Q: What does r2SCAN+SOC give for Ge substituting for Al (site 4 of 4) in CaMg3Al8 (P3m1) (1 in 24)?
A: The mean density of states in a window of roughly ±0.4 eV centred on E<sub>F</sub> is 0.400 states/eV per atom.

Q: What does r2SCAN+D3(BJ)-ATM give for Bi at the Sn position in Ba<sub>3</sub>HfSn<sub>2</sub>O<sub>9</sub> (P-3m1) (with 16.7% bismuth)?
A: The calculated largest gap near E<sub>F</sub> is 2.019 eV and the calculated energy of the lowest unoccupied state relative to the highest occupied state is 0.000 eV.

Task: estimate the DFT-HSE06 result for the (101) surface of RbSrCl2Br (P4/mbm) (9.4 Å film).
Answer: average nearest-neighbour interatomic distance 2.917 Å, slab thickness between the outermost nuclei 8.414 Å and shortest interatomic distance 2.707 Å

Task: estimate the SOGGA result for TiCo2Al2 (I4mm).
Answer: mean density of states in a window of roughly ±0.2 eV centred on E<sub>F</sub> 0.748 states/eV per atom

Q: What does DFT-PBEsol give for Nb<sub>4</sub>GaC<sub>3</sub> (P6<sub>3</sub>/mmc)?
A: The formation energy from the elements is -0.67 eV atom⁻¹.

Q: What does r2SCAN+SOC give for Y8GeAs3Te3 (R-3m)?
A: The mean density of states in a window of roughly ±0.4 eV centred on E<sub>F</sub> is 0.404 states/eV per atom.

Q: What does DFT-PBEsol give for the (110) surface of Rh5CuAl4 (P4/mmm) (8.4 Å film)?
A: The electron work function is 4.87 eV.

Q: What does optPBE-vdW give for neutral O in an interstitial position in BaCu (R-3m) (28-site supercell) (remark: doubtful: the average over energy may be far from the value at the Fermi level itself, and can even change the other way)?
A: The mean density of states in a window of roughly ±0.4 eV centred on E<sub>F</sub> is 0.725 states/eV per atom.

Q: What does DFT-r2SCAN give for a neutral N vacancy in Zr<sub>2</sub>ZnN (P6<sub>3</sub>/mmc) (32-atom supercell, referenced to the pure elements)?
A: The E<sub>f</sub> is 4.60 eV.

Task: estimate the DFT-PBEsol result for a neutral Au vacancy (site 2 of 3) in Sr<sub>2</sub>Au<sub>4</sub>CuSi<sub>3</sub> (P-4m2) (30-site supercell).
Answer: mean density of states in a window of roughly ±0.4 eV centred on E<sub>F</sub> 0.381 states/eV per atom

Task: estimate the DFT-r2SCAN result for a neutral N interstitial in In3GaN4 (P-4m2) (32-atom cell).
Answer: calculated largest gap near E<sub>F</sub> 0.400 eV and calculated energy of the lowest unoccupied state relative to the highest occupied state 0.000 eV

Q: What does SCAN give for a sheet of Sn3Se2S4 (P-1) (1 layer)?
A: The electron affinity (EA) is 5.18 eV.

Task: estimate the DFT-HSE06 result for the (110) facet of La<sub>3</sub>Cu (P4/mmm) (film 7.7 angstroms in thickness).
Answer: calculated band gap 0.00 eV

Q: What does DFT-HSE06 give for Ba<sub>5</sub>CrN<sub>5</sub> (C2/m)?
A: The calculated largest gap near E<sub>F</sub> is 0.683 eV and the calculated energy of the lowest unoccupied state relative to the highest occupied state is 0.454 eV.

Q: What does SCAN+rVV10 give for Ti<sub>12</sub>HfIn<sub>3</sub> (Imm2) (remark: doubtful: it includes the strain energy of another functional's geometry)?
A: The mixing enthalpy with respect to P63/mmc Ti<sub>3</sub>In and P63/mmc Ti<sub>3</sub>Hf is 17.74 meV atom⁻¹.

Q: What does optB88-vdW give for the (100) facet of Ru<sub>2</sub>Rh<sub>3</sub>Pt<sub>4</sub> (C2/m) (film 10.9 angstroms in thickness) (remark: doubtful: it includes the strain energy of another functional's geometry)?
A: The E<sub>surf</sub> is 2.96 J/m².